| Crystal | Space group | Case | experiment | Theory | Result |
|---|---|---|---|---|---|
| orthorhombic lithium bichromate (Li2Cr2O7) | Pnma, #62 | - | - | HSE | computed least direct gap 4.16 eV |
| triclinic sodium molybdenum telluride (Na2Mo3Te4) | P-1, #2 | - | - | HSE | computed band gap 1.3 eV |
| Lu6MgPt7 | R-3 | (21-30) surface | - | r²SCAN | surface energy 1.4 J/m² |
| gallium mononitride (GaN) | - | - | band gap 3.42 eV (direct) | HSE | computed band gap 3.2 eV |